Measurements on NaAlH4 (I41/a) find a formation enthalpy of -27 kcal/mol (298 K, crystalline). r2SCAN meta-GGA predicts that NaAlH4 (sodium alanate) (space group I41/a) has a formation energy of -0.21 eV/atom.
LAK gives spinel Mg2VO4 (remark: doubtful: it includes the strain energy of another functional's geometry) a formation energy of -2.90 eV/atom.
HSE06 hybrid DFT predicts that La2PtNiZn4 (space group Amm2) has a formation energy of -0.60 eV/atom.
GGA-PBEsol predicts that Ru3Co3Rh2 (space group Pmm2) has a formation energy of 0.07 eV/atom.
HSE06 hybrid DFT gives Cs4RhO4 (space group I4/m) (remark: not the ground state) a formation energy of -1.09 eV/atom.
HSE06 hybrid DFT predicts that VCo3Se4 (space group P-43m) has a formation energy of -0.12 eV/atom.
r2SCAN+rVV10+SOC predicts that RuS (ruthenium monosulfide) (space group P4/nmm) has a formation energy of -0.46 eV/atom.
SevenNet-0 (machine-learned potential) gives Nb2MoGa2 (space group P4/mbm) a formation energy of -0.32 eV/atom.
MACE-MPA-0 (machine-learned potential) gives Lu2Cu2O5 (space group C2/m) a formation energy of -2.35 eV/atom.
GGA-PBEsol gives BaAu2InSn (space group I-4m2) a formation energy of -0.59 eV/atom.
r2SCAN meta-GGA gives Hf2Ti3Ge4 (space group P21/c) a formation energy of -0.82 eV/atom.
GGA-PBEsol predicts that Ta3Cu2Al3 (space group P3m1) has a formation energy of -0.01 eV/atom.
SCAN+rVV10 gives SrPtAl2Si (space group I4mm) (remark: doubtful: it includes the strain energy of another functional's geometry) a formation energy of -0.92 eV/atom.
HSE06 hybrid DFT predicts that CaRuRhC2 (space group I-4m2) (remark: doubtful: it includes the strain energy of another functional's geometry) has a formation energy of 0.05 eV/atom.
When CuGaSe2 (I-42d) is measured, the formation enthalpy is -316.6 kJ/mol. PBEsol+D3 predicts that chalcopyrite CuGaSe2 (space group I-42d) has a formation energy of -0.41 eV/atom.
r2SCAN meta-GGA predicts that K4Ta3BiO12 (space group Im-3m) has a formation energy of -2.52 eV/atom.
GGA-PBEsol gives NaAg2Tl3S6 (space group C2/m) a formation energy of -0.26 eV/atom.
BEEF-vdW gives HfTi3Ga2Si4 (space group Cm) a formation energy of -0.48 eV/atom.
GGA-PBEsol predicts that Hf2NbVN4 (space group Cm) has a formation energy of -1.53 eV/atom.
MACE-MPA-0 (machine-learned potential) predicts that Ca6GaAl (space group I4/mmm) has a formation energy of -0.17 eV/atom.
GGA-PBEsol predicts that InGa5Al2P2As6 (space group Fmm2) has a formation energy of -0.34 eV/atom.
rMS-RPBEl gives MgPd5Ag4 (space group P4/mmm) (remark: doubtful: it includes the strain energy of another functional's geometry) a formation energy of -0.16 eV/atom.
MACE-MPA-0 (machine-learned potential) predicts that NiIn2 (space group Fddd) has a formation energy of -0.14 eV/atom.
OFR2 gives IrCo2Al4 (space group Cmmm) a formation energy of -0.63 eV/atom.